According to HSE06, the (010) surface plane of MoInO4 (Cmmm) (13.6 Å film) has a largest spin moment on one atom of 0.631 μB. According to r²SCAN, the (110) surface plane of Co6Ni3Cu (Amm2) (7.6 Å film) has a mean distance to the nearest neighbour of 2.390 Å, a distance between the film's outermost nuclei of 6.987 Å and a shortest distance between two atoms of 2.329 Å. At the HSE06 level, the (010) surface of CoCu5Al4 (C2/m) (7.9 Å film) (remark: doubtful: it includes the strain energy of another functional's geometry) shows a surface energy of 1.43 J/m². According to PET-OMat-S (machine-learned potential), a V_Mg^0 center (12-fold site) in Mg2ZrRh (P4mm) (32-atom cell, from the pure elements) has a formation energy of 1.23 eV. At the PBEsol level, Ti8Fe6IrRh (I4/mmm) shows a magnetic moment of 0.06 μB per atom. At the r²SCAN+rVV10 level, RbCrCl3 (C2/c) (remark: not the ground state) shows a formation energy of -1.83 eV per atom. According to MS-B86bl, a V_Mg^0 center in Mg2CrCo3S8 (R-3m) (28-atom cell, from the pure elements) (remark: not the ground state; doubtful: it includes the strain energy of another functional's geometry) has a formation energy of 3.93 eV. According to vdW-DF3-opt2, a nanosheet of LiZnCl3 (Cmc21) (2 layers) has an ionization energy of 7.93 eV.